At the PBEsol level, Zn at the Σ3 (110) twist grain boundary in bcc Mo (one solute atom per 0.84 nm²) (remark: only its sign in r2SCAN was checked against measurements) shows a Rice-Wang change in the work of separation per solute atom (negative if embrittling) (solute at its most stable site on either fracture surface) of -0.90 eV.
According to r2SCAN+rVV10, the reaction [C4H9S]* + TiCl4 → Cl* + [C4H9S]TiCl3* at a full inhibitor layer of butanethiol (bound by BuSH → C4H9S* + ½ H2; 5.6 per nm²) on pristine TiN(100) (1.78 nm² periodic slab model) (remark: not checked against measurements; a higher saddle may lie on the way; from a constrained structure, not a true saddle; the reference layer relaxed to a lower form; the top may be a constrained point on the way into the layer) has a transition-state energy (relative to the separated reactants) of 2.32 eV.
According to r²SCAN, a Zn atom (bonded to 4 O; 3.72 Å from the defect) at an O vacancy holding one H (charge -1; as H on metal; the missing O was bonded to 1 Ga and 3 Zn; nearest metals Zn at 2.0 Å, Ga at 2.2 Å, Zn at 2.5 Å, Zn at 2.5 Å and Zn at 2.7 Å) in amorphous InGaZnO4 of low density (5.53 g/cm³) (remark: not checked against measurements; a learned potential made the glass; it may ionize in a larger cell; metals trap two of the electrons, and in HSE06 such forms are almost never as stable as charge +1; without the cell's charged background, about 0.2 eV higher per unit of positive charge; with the core hole its sign may differ) has an initial-state Zn 1s binding-energy shift (relative to its element's mean in the defect-free film) of -0.45 eV and an initial-state Zn 1s binding-energy shift (relative to the same atom without the defect) of -0.22 eV.
At the r2SCAN+rVV10 level, Hf(OEt)4 adsorbed on bare Cu(111) (not dissociated, surface concentration 0.67E14 cm-2) shows a deformation energy of the surface of 0.13 eV, a deformation energy of the adsorbate of 1.38 eV, an interaction energy of the deformed adsorbate and surface of -3.34 eV and a nonlocal dispersion term of the adsorption energy of -1.07 eV.
According to HSE06 (relaxed in HSE06), interstitial H in amorphous In-Ga oxide (In:Ga = 1:5) (180-atom sample no. 4) (remark: a learned potential made the glass; the activation energy is too high, to judge by measurements) has a long-range migration barrier from the deepest site (charge +1) of 1.43 eV.
According to ωB97M-V/SMD//B3LYP-D4, the aqueous cleavage of the Sn-O bond of Sn(OH)3-OZn(OH)(H2O)2 (a cluster model of an oxide of In, Ga, Zn or Sn, such as IGZO or ITO) by water (extra explicit H2O: 3, medium: pure water, reaction: hydrolysis) (remark: this method missed its lab check; includes the metal's uptake of water; the metal may hold too few waters; forms with a further bridge, which can be much lower, were left out) has a Gibbs energy of the reactant complex relative to the separated reactants (25 °C) of -104.7 kJ/mol, a Gibbs energy of the transition state relative to the separated reactants (Sn-O breaks, 25 °C) of -50.0 kJ/mol and a Gibbs energy of the product complex relative to the separated reactants (25 °C) of -58.0 kJ/mol.
At the optB88-vdW//rev-vdW-DF2 level, Si-terminated IrSi(011) bearing a NO adlayer (axes b < a < c) (periodic surface cell of 1.57 square nanometres) (remark: not checked against measurements; the program warned about an electronic state) shows a mean adsorption energy per adsorbate (negative if bound) (10.2 per nm²) of -1.29 eV.
At the a collision-limit estimate on r2SCAN-D4//PBE0-D3(BJ) level, the gas-phase reaction Y(dmae)3 → Y(dmae)2 + dmae (dmae: 2-dimethylaminoethoxo) (remark: not checked against measurements; the functionals disagree widely) shows a log10 of an upper bound on the high-pressure rate constant in s⁻¹ (200 °C) of -32.4, a log10 of an upper bound on the high-pressure rate constant in s⁻¹ (300 °C) of -23.0 and a log10 of an upper bound on the high-pressure rate constant in s⁻¹ (400 °C) of -16.4.
At the rev-vdW-DF2 level, Ta(110) with adsorbed HfCl4 and no other surface species or termination layer (not dissociated, surface concentration 0.81E14 cm-2) (remark: partly dissociated, with a bond stretched by over 18%) shows a shortest bond from adsorbate Hf to surface Ta of 2.77 Å.
According to DD-PBE0, interstitial H in amorphous In-Ga-Zn-O with an In:Ga:Zn atomic ratio of 1:3:2 (realization no. 7 of the 168-atom cell) (remark: a learned potential made the glass; not checked against measurements) has a transition level below conduction band (+1/-1, between each charge's most stable site, counting only the hydride at -1) of 0.11 eV and a transition level below conduction band (+1/-1, between each charge's most stable site) of 0.31 eV.
At the PBEsol on r2SCAN+rVV10 geometries level, an unsupported 6-cation-layer (100) slab cleaved from ferroelectric o-HfO2 (Pca21) (polar axis along c, each face with 2 extra O in peroxide form per 25 Å² surface cell) (remark: not checked against measurements) shows a surface energy (mean of both faces, relative to the crystal and free O2 at 0 K) of 1.96 J/m², an energy relative to the bulk monoclinic (P21/c) phase and free O2 at 0 K of 573.8 meV per cation, an energy of the crystal that it was cut from relative to the bulk monoclinic (P21/c) phase of 60.0 meV per cation, an energy change from the bare film (per O added as a peroxide, taking up O2, negative if favorable) of 0.254 eV and a magnitude of the difference between its faces' vacuum levels of 0.00 eV.
According to scalar-relativistic r2SCAN, an isolated Ar⁰–Ru⁰ atom pair (lowest state found, V(r)/(Z_1Z_2e²/4πε_0r)) (remark: not checked against measurements) has a screening function (2 Å apart) of 0.000346, a screening function (2.2 Å apart) of 0.000213, a screening function (2.4 Å apart) of 0.000109, a screening function (2.6 Å apart) of 5.6e-05, a screening function (2.8 Å apart) of 2.84e-05 and a screening function (3 Å apart) of 1.32e-05.